Relaxed structures from a DFT study of interstitial Li at the perfect screw dislocation in Ge (Fd-3m)

They can include metastable forms and reference structures, such as a clean host or a free molecule. Learned potentials proposed many of the starting structures, and made any amorphous part.

The defect in the dipole's cell (Ge576Li, charge +1), relaxed in r2SCAN:
577
Lattice="21.2816 -19.7002 2.0054 20.7081 19.7002 -2.014 0 0 16.0607" pbc="T T T"
Ge 30.172 10.256 -1.002
Ge 27.838 9.486 -0.772
Ge 13.868 6.902 -0.659
Ge 13.873 9.36 -0.724
Ge 25.517 6.198 -0.559
Ge 16.189 10.205 -0.583
Ge 23.174 10.288 -0.565
Ge 25.487 13.591 -0.606
Ge 18.553 6.139 -0.488
Ge 20.867 6.984 -0.477
Ge 20.857 9.444 -0.522
Ge 16.19 12.666 -0.549
Ge 23.167 12.749 -0.514
Ge 18.504 13.507 -0.472
Ge 18.586 3.681 -0.341
Ge 18.48 15.965 -0.336
Ge 20.785 16.822 -0.313
Ge 20.721 19.277 -0.057
Ge 14.191 -0.474 0.049
Ge 16.448 0.38 -0.032
Ge 40.817 0.405 0.002
Ge 5.84 0.472 0.084
Ge 30.071 0.556 0.317
Ge 25.75 -3.663 0.412
Ge 14.116 -2.938 0.374
Ge 5.716 2.92 0.373
Ge 36.08 3.628 0.404
Ge 33.768 2.753 0.539
Ge 28.07 -2.816 0.559
Ge 8.049 3.67 0.629
Ge 11.827 -6.294 0.748
Ge 11.837 -3.874 0.668
Ge 8.047 6.149 0.732
Ge 30.462 -6.973 0.871
Ge 31.351 6.982 0.888
Ge 10.361 9.418 1.01
Ge 31.359 9.442 0.955
Ge 9.473 -6.983 1.085
Ge 10.361 6.951 1.091
Ge 32.776 -6.17 1.227
Ge 28.994 6.299 1.222
Ge 12.697 10.192 1.235
Ge 32.778 -3.688 1.333
Ge 26.675 10.293 1.288
Ge 26.675 12.761 1.348
Ge 7.065 -2.774 1.439
Ge 12.754 2.798 1.405
Ge 28.95 3.883 1.357
Ge 15.052 6.106 1.398
Ge 17.363 9.401 1.442
Ge 24.349 9.475 1.424
Ge 15.014 13.481 1.446
Ge 22.039 6.169 1.539
Ge 17.371 6.942 1.493
Ge 24.354 7.015 1.46
Ge 19.679 10.244 1.485
Ge 19.67 12.702 1.53
Ge 21.983 13.547 1.519
Ge 4.751 -3.64 1.563
Ge 35.111 -2.94 1.587
Ge 26.684 2.915 1.597
Ge 15.072 3.645 1.551
Ge 10.755 -0.567 1.673
Ge 19.759 2.857 1.703
Ge 22.064 3.709 1.679
Ge 21.951 16.004 1.663
Ge 34.997 -0.492 1.884
Ge 26.63 0.452 1.916
Ge 17.541 -0.454 2.036
Ge 24.371 -0.401 1.996
Ge 2.294 0.439 1.987
Ge 12.972 0.37 1.964
Ge 19.842 0.404 1.983
Ge 37.312 0.376 1.985
Ge 6.975 -0.34 2.115
Ge 20.044 -16.841 2.275
Ge 22.349 -15.984 2.296
Ge 22.234 -3.701 2.304
Ge 17.595 -2.91 2.278
Ge 24.539 -2.846 2.349
Ge 22.322 -13.526 2.433
Ge 19.954 -7.001 2.439
Ge 22.269 -6.158 2.45
Ge 15.288 -3.754 2.383
Ge 37.263 2.823 2.358
Ge 4.546 3.74 2.387
Ge 17.66 -12.764 2.476
Ge 24.637 -12.686 2.51
Ge 17.649 -10.302 2.529
Ge 24.634 -10.225 2.544
Ge 19.967 -9.461 2.484
Ge 15.302 -6.211 2.523
Ge 15.339 -13.604 2.572
Ge 26.955 -6.924 2.621
Ge 10.626 -2.892 2.614
Ge 12.987 -9.493 2.737
Ge 26.951 -9.382 2.686
Ge 12.989 -7.043 2.742
Ge 29.31 -3.656 2.694
Ge 32.55 3.648 2.669
Ge 29.293 -6.13 2.814
Ge 9.201 3.007 2.763
Ge 32.549 6.117 2.808
Ge 9.104 0.597 3.047
Ge 30.092 0.599 2.962
Ge 30.174 10.272 3.021
Ge 33.983 -7.054 3.233
Ge 8.299 -6.128 3.164
Ge 30.204 3.006 3.237
Ge 11.55 6.113 3.17
Ge 8.316 -3.653 3.283
Ge 11.553 3.642 3.315
Ge 27.838 7.03 3.295
Ge 13.866 9.397 3.297
Ge 27.843 9.489 3.276
Ge 31.62 -2.895 3.36
Ge 13.873 6.931 3.363
Ge 16.191 10.213 3.433
Ge 23.171 10.279 3.448
Ge 25.484 13.578 3.397
Ge 18.546 6.131 3.525
Ge 25.518 6.205 3.465
Ge 20.861 6.977 3.534
Ge 20.854 9.436 3.49
Ge 16.183 12.671 3.465
Ge 23.165 12.739 3.498
Ge 18.497 13.515 3.545
Ge 36.286 -3.76 3.591
Ge 3.546 -2.837 3.632
Ge 16.263 2.818 3.618
Ge 25.529 3.748 3.6
Ge 38.593 -2.913 3.694
Ge 23.228 2.893 3.712
Ge 18.574 3.671 3.67
Ge 18.474 15.975 3.683
Ge 20.779 16.826 3.707
Ge 38.542 -0.456 3.936
Ge 27.962 -0.348 3.871
Ge 3.381 -0.393 3.984
Ge 21.002 -0.422 4.022
Ge 16.31 0.372 3.989
Ge 23.284 0.439 3.991
Ge 33.972 0.372 4.012
Ge 40.842 0.402 3.989
Ge 20.699 19.28 3.987
Ge 13.991 -0.489 4.099
Ge 5.639 0.459 4.066
Ge 23.524 -16.808 4.276
Ge 18.867 -16.026 4.318
Ge 18.763 -3.732 4.303
Ge 21.069 -2.877 4.279
Ge 31.76 -0.573 4.303
Ge 18.79 -6.19 4.44
Ge 25.74 -3.645 4.423
Ge 14.113 -2.937 4.388
Ge 5.713 2.922 4.39
Ge 36.073 3.648 4.429
Ge 18.836 -13.566 4.462
Ge 25.808 -13.503 4.52
Ge 21.152 -12.72 4.451
Ge 21.142 -10.26 4.494
Ge 23.461 -9.418 4.536
Ge 16.476 -7.028 4.518
Ge 23.452 -6.956 4.484
Ge 28.056 -2.783 4.54
Ge 14.169 -12.783 4.628
Ge 16.482 -9.488 4.553
Ge 25.772 -6.112 4.581
Ge 11.78 -3.686 4.644
Ge 33.756 2.8 4.574
Ge 28.13 -12.689 4.695
Ge 14.166 -10.328 4.694
Ge 28.13 -10.232 4.709
Ge 11.782 -6.165 4.749
Ge 7.992 3.858 4.685
Ge 8.002 6.278 4.763
Ge 30.467 -6.989 4.891
Ge 31.357 6.957 4.884
Ge 30.458 -9.45 4.965
Ge 10.365 9.425 5.026
Ge 31.357 9.424 4.962
Ge 9.467 -6.962 5.112
Ge 10.357 6.965 5.099
Ge 32.822 -6.302 5.227
Ge 29.041 6.162 5.247
Ge 32.835 -3.882 5.302
Ge 12.694 10.206 5.281
Ge 26.657 10.319 5.303
Ge 7.075 -2.816 5.42
Ge 29.032 3.684 5.355
Ge 15.05 6.09 5.411
Ge 24.342 9.475 5.442
Ge 26.658 12.774 5.369
Ge 12.764 2.76 5.452
Ge 17.37 6.936 5.509
Ge 24.344 7.016 5.477
Ge 17.363 9.399 5.456
Ge 19.682 10.242 5.498
Ge 19.674 12.703 5.54
Ge 15.017 13.48 5.47
Ge 21.991 13.55 5.531
Ge 4.757 -3.661 5.564
Ge 35.112 -2.942 5.599
Ge 26.704 2.921 5.608
Ge 15.081 3.623 5.57
Ge 22.031 6.173 5.553
Ge 9.073 0.55 5.689
Ge 19.749 2.858 5.714
Ge 22.053 3.715 5.691
Ge 21.963 16.01 5.674
Ge 35.193 -0.479 5.921
Ge 26.822 0.473 5.894
Ge 17.535 -0.457 6.002
Ge 6.858 -0.388 5.979
Ge 24.506 -0.392 6.005
Ge 19.818 0.403 5.971
Ge 37.45 0.376 6.006
Ge 12.855 0.325 6.128
Ge 2.291 0.436 6.055
Ge 20.051 -16.845 6.284
Ge 22.356 -15.994 6.307
Ge 22.244 -3.691 6.323
Ge 17.587 -2.911 6.284
Ge 22.329 -13.534 6.446
Ge 15.283 -3.76 6.402
Ge 24.556 -2.838 6.374
Ge 37.284 2.82 6.359
Ge 4.542 3.739 6.4
Ge 17.662 -12.753 6.495
Ge 24.643 -12.692 6.525
Ge 17.652 -10.294 6.546
Ge 19.97 -9.453 6.502
Ge 19.96 -6.994 6.459
Ge 15.302 -6.217 6.53
Ge 22.276 -6.15 6.467
Ge 15.343 -13.592 6.598
Ge 24.633 -10.234 6.558
Ge 26.949 -6.955 6.628
Ge 9.203 2.873 6.63
Ge 12.98 -9.493 6.72
Ge 26.959 -9.42 6.693
Ge 12.979 -7.033 6.705
Ge 29.269 -3.668 6.673
Ge 32.513 3.645 6.706
Ge 29.273 -6.138 6.82
Ge 10.628 -3.02 6.778
Ge 32.528 6.119 6.829
Ge 31.731 -0.622 6.937
Ge 30.172 10.255 7.027
Ge 10.726 -0.611 7.062
Ge 8.278 -6.123 7.19
Ge 31.621 -3.031 7.222
Ge 11.53 6.107 7.177
Ge 33.98 -7.038 7.297
Ge 8.277 -3.655 7.332
Ge 11.513 3.634 7.298
Ge 27.831 7.034 7.254
Ge 13.873 9.36 7.306
Ge 27.838 9.485 7.26
Ge 30.202 2.884 7.371
Ge 13.868 6.902 7.371
Ge 16.189 10.205 7.447
Ge 25.487 13.592 7.425
Ge 18.553 6.139 7.543
Ge 25.519 6.198 7.471
Ge 20.857 9.444 7.509
Ge 23.174 10.288 7.465
Ge 16.189 12.665 7.48
Ge 23.167 12.749 7.517
Ge 36.283 -3.763 7.6
Ge 3.568 -2.841 7.637
Ge 16.281 2.826 7.645
Ge 25.527 3.741 7.61
Ge 20.867 6.984 7.554
Ge 18.504 13.507 7.559
Ge 38.586 -2.913 7.72
Ge 23.222 2.892 7.715
Ge 18.586 3.681 7.69
Ge 18.48 15.965 7.694
Ge 20.785 16.822 7.718
Ge 33.854 0.323 7.869
Ge 38.539 -0.459 8
Ge 3.522 -0.392 8.007
Ge 20.979 -0.422 8.011
Ge 27.84 -0.395 8.026
Ge 16.448 0.38 7.998
Ge 23.279 0.436 7.958
Ge 40.819 0.405 8.032
Ge 20.721 19.277 7.974
Ge 14.191 -0.474 8.08
Ge 5.84 0.471 8.114
Ge 23.517 -16.806 8.302
Ge 18.878 -16.02 8.327
Ge 18.755 -3.726 8.315
Ge 21.061 -2.876 8.29
Ge 30.059 0.552 8.27
Ge 25.745 -3.668 8.44
Ge 14.116 -2.938 8.404
Ge 5.716 2.92 8.403
Ge 36.08 3.628 8.427
Ge 18.843 -13.563 8.473
Ge 25.81 -13.503 8.545
Ge 21.157 -12.72 8.462
Ge 21.144 -10.262 8.507
Ge 23.461 -9.422 8.55
Ge 16.466 -7.028 8.535
Ge 23.45 -6.963 8.499
Ge 18.782 -6.186 8.454
Ge 33.768 2.756 8.544
Ge 14.152 -12.771 8.644
Ge 16.475 -9.488 8.569
Ge 25.77 -6.13 8.593
Ge 28.064 -2.823 8.58
Ge 14.148 -10.303 8.706
Ge 11.837 -3.874 8.699
Ge 8.049 3.669 8.659
Ge 28.124 -12.668 8.762
Ge 28.126 -10.214 8.755
Ge 11.827 -6.294 8.778
Ge 8.047 6.148 8.763
Ge 30.462 -6.977 8.898
Ge 31.352 6.976 8.906
Ge 30.463 -9.444 8.981
Ge 10.361 9.417 9.04
Ge 31.359 9.437 8.982
Ge 9.473 -6.984 9.115
Ge 10.361 6.95 9.121
Ge 28.998 6.287 9.249
Ge 32.779 -6.183 9.254
Ge 32.787 -3.706 9.341
Ge 28.962 3.864 9.303
Ge 12.697 10.189 9.267
Ge 26.675 10.293 9.318
Ge 12.753 2.798 9.435
Ge 15.051 6.107 9.429
Ge 26.675 12.761 9.379
Ge 7.065 -2.774 9.469
Ge 17.371 6.943 9.523
Ge 24.354 7.015 9.489
Ge 17.363 9.402 9.472
Ge 24.349 9.475 9.455
Ge 19.679 10.244 9.516
Ge 15.015 13.48 9.476
Ge 21.983 13.547 9.55
Ge 4.75 -3.64 9.594
Ge 35.114 -2.944 9.614
Ge 26.693 2.917 9.62
Ge 15.071 3.645 9.582
Ge 22.04 6.169 9.569
Ge 19.67 12.702 9.56
Ge 10.755 -0.567 9.704
Ge 19.759 2.857 9.734
Ge 22.065 3.71 9.71
Ge 21.951 16.004 9.694
Ge 35.001 -0.495 9.888
Ge 26.631 0.455 9.945
Ge 24.372 -0.4 10.026
Ge 2.295 0.439 10.018
Ge 12.972 0.37 9.994
Ge 19.841 0.404 10.014
Ge 37.315 0.373 10.011
Ge 17.541 -0.454 10.067
Ge 6.975 -0.339 10.145
Ge 20.043 -16.841 10.304
Ge 22.348 -15.985 10.327
Ge 22.233 -3.701 10.334
Ge 17.595 -2.91 10.309
Ge 15.287 -3.755 10.414
Ge 24.539 -2.846 10.378
Ge 37.262 2.821 10.38
Ge 4.546 3.74 10.418
Ge 22.322 -13.526 10.463
Ge 17.661 -12.764 10.506
Ge 24.636 -12.687 10.541
Ge 19.967 -9.461 10.514
Ge 19.954 -7.001 10.47
Ge 22.269 -6.158 10.48
Ge 15.34 -13.605 10.597
Ge 17.649 -10.302 10.558
Ge 24.633 -10.227 10.575
Ge 15.302 -6.211 10.554
Ge 10.626 -2.892 10.645
Ge 26.95 -9.386 10.716
Ge 26.951 -6.929 10.65
Ge 29.29 -3.67 10.718
Ge 32.553 3.649 10.678
Ge 12.987 -9.495 10.766
Ge 12.989 -7.044 10.772
Ge 29.29 -6.142 10.843
Ge 9.201 3.007 10.794
Ge 32.548 6.119 10.831
Ge 30.098 0.567 10.909
Ge 30.175 10.271 11.047
Ge 9.104 0.597 11.078
Ge 8.299 -6.128 11.194
Ge 30.187 3.012 11.212
Ge 11.55 6.113 11.201
Ge 33.984 -7.058 11.264
Ge 8.316 -3.653 11.313
Ge 11.553 3.642 11.346
Ge 27.838 7.025 11.317
Ge 13.865 9.397 11.329
Ge 27.845 9.486 11.305
Ge 31.613 -2.969 11.377
Ge 13.873 6.931 11.394
Ge 25.484 13.579 11.427
Ge 25.519 6.204 11.495
Ge 20.854 9.436 11.521
Ge 16.19 10.213 11.464
Ge 23.171 10.279 11.478
Ge 16.183 12.672 11.497
Ge 23.165 12.739 11.528
Ge 36.286 -3.762 11.619
Ge 16.263 2.818 11.648
Ge 25.535 3.747 11.624
Ge 18.546 6.131 11.556
Ge 20.861 6.977 11.565
Ge 18.497 13.515 11.576
Ge 38.593 -2.914 11.724
Ge 3.546 -2.837 11.662
Ge 23.233 2.892 11.741
Ge 18.574 3.671 11.7
Ge 18.473 15.975 11.715
Ge 20.778 16.826 11.738
Ge 27.972 -0.349 11.893
Ge 38.541 -0.456 11.965
Ge 3.381 -0.393 12.015
Ge 16.309 0.371 12.02
Ge 23.287 0.438 12.022
Ge 33.987 0.359 12.03
Ge 40.841 0.402 12.019
Ge 20.698 19.28 12.018
Ge 13.99 -0.49 12.13
Ge 21.004 -0.422 12.053
Ge 5.639 0.459 12.096
Ge 23.524 -16.808 12.306
Ge 18.867 -16.026 12.349
Ge 18.763 -3.732 12.334
Ge 21.069 -2.877 12.31
Ge 31.785 -0.648 12.25
Ge 14.113 -2.938 12.418
Ge 5.714 2.922 12.421
Ge 18.835 -13.566 12.492
Ge 21.152 -12.721 12.482
Ge 21.141 -10.26 12.525
Ge 16.476 -7.029 12.549
Ge 23.452 -6.956 12.514
Ge 18.79 -6.19 12.471
Ge 25.738 -3.644 12.452
Ge 36.087 3.648 12.463
Ge 25.808 -13.504 12.551
Ge 16.482 -9.488 12.582
Ge 23.461 -9.418 12.567
Ge 25.772 -6.112 12.611
Ge 28.056 -2.784 12.571
Ge 33.765 2.803 12.587
Ge 14.17 -12.785 12.653
Ge 28.129 -12.689 12.726
Ge 14.166 -10.328 12.723
Ge 28.129 -10.232 12.74
Ge 11.78 -3.686 12.675
Ge 7.993 3.858 12.716
Ge 11.782 -6.165 12.779
Ge 8.002 6.278 12.794
Ge 30.465 -6.992 12.923
Ge 31.36 6.962 12.907
Ge 30.458 -9.452 12.996
Ge 31.358 9.429 12.991
Ge 9.467 -6.963 13.141
Ge 10.357 6.965 13.13
Ge 10.365 9.426 13.058
Ge 32.822 -6.311 13.26
Ge 32.84 -3.891 13.344
Ge 29.046 6.173 13.274
Ge 12.694 10.207 13.314
Ge 26.657 10.317 13.331
Li 31.096 1.634 13.387
Ge 29.023 3.696 13.39
Ge 15.05 6.09 13.441
Ge 26.658 12.773 13.398
Ge 7.075 -2.816 13.45
Ge 12.764 2.76 13.482
Ge 17.37 6.936 13.539
Ge 24.344 7.015 13.506
Ge 17.363 9.399 13.486
Ge 24.343 9.474 13.471
Ge 19.682 10.242 13.529
Ge 15.017 13.482 13.501
Ge 4.757 -3.661 13.594
Ge 35.116 -2.944 13.63
Ge 26.699 2.916 13.639
Ge 15.08 3.623 13.6
Ge 22.031 6.173 13.583
Ge 19.675 12.703 13.571
Ge 21.99 13.55 13.561
Ge 9.073 0.55 13.719
Ge 19.751 2.858 13.744
Ge 22.056 3.715 13.721
Ge 21.963 16.01 13.704
Ge 26.835 0.469 13.926
Ge 17.535 -0.457 14.032
Ge 35.192 -0.481 13.958
Ge 6.858 -0.388 14.009
Ge 24.512 -0.393 14.034
Ge 19.818 0.403 14.001
Ge 37.45 0.373 14.037
Ge 2.29 0.436 14.086
Ge 12.855 0.325 14.159
Ge 20.05 -16.845 14.314
Ge 22.355 -15.994 14.337
Ge 17.587 -2.911 14.314
Ge 15.283 -3.76 14.432
Ge 22.245 -3.69 14.354
Ge 24.558 -2.838 14.406
Ge 37.284 2.815 14.399
Ge 4.543 3.74 14.43
Ge 22.329 -13.534 14.477
Ge 17.661 -12.755 14.526
Ge 19.97 -9.454 14.533
Ge 19.96 -6.994 14.489
Ge 22.276 -6.15 14.498
Ge 15.339 -13.59 14.627
Ge 24.644 -12.692 14.556
Ge 17.651 -10.294 14.576
Ge 24.633 -10.233 14.589
Ge 15.302 -6.217 14.56
Ge 12.982 -9.493 14.75
Ge 26.959 -9.419 14.724
Ge 12.98 -7.033 14.736
Ge 26.949 -6.953 14.659
Ge 29.262 -3.665 14.707
Ge 9.203 2.873 14.661
Ge 10.628 -3.02 14.808
Ge 32.521 3.674 14.774
Ge 29.273 -6.137 14.853
Ge 32.524 6.146 14.862
Ge 31.733 -0.624 15.005
Ge 10.726 -0.612 15.093
Ge 8.278 -6.124 15.22
Ge 11.53 6.107 15.208
Ge 33.979 -7.036 15.334
Ge 31.615 -3.038 15.255
Ge 11.513 3.634 15.329
Ge 27.829 7.034 15.284
Ge 8.277 -3.655 15.362
Ge 30.172 2.928 15.48
Ge 36.282 -3.761 15.635
Ge 25.528 3.741 15.643
Ge 3.568 -2.841 15.667
Ge 16.281 2.826 15.675
Ge 23.222 2.891 15.746
Ge 38.586 -2.912 15.751
Ge 33.863 0.323 15.914
Ge 38.536 -0.459 16.035
Ge 3.522 -0.392 16.037
Ge 20.98 -0.422 16.04
Ge 23.282 0.435 15.987
Ge 27.854 -0.385 16.062
Ge 23.517 -16.806 16.332
Ge 18.755 -3.726 16.345
Ge 21.061 -2.876 16.321
Ge 18.878 -16.021 16.359
Ge 18.843 -13.564 16.504
Ge 21.157 -12.72 16.492
Ge 21.144 -10.262 16.538
Ge 23.452 -6.961 16.53
Ge 18.782 -6.186 16.485
Ge 25.811 -13.502 16.575
Ge 16.476 -9.487 16.6
Ge 23.462 -9.42 16.58
Ge 16.467 -7.028 16.565
Ge 25.772 -6.126 16.625
Ge 14.156 -12.768 16.679
Ge 14.148 -10.3 16.738
Ge 28.124 -12.666 16.793
Ge 28.126 -10.213 16.786
Ge 30.463 -9.441 17.012
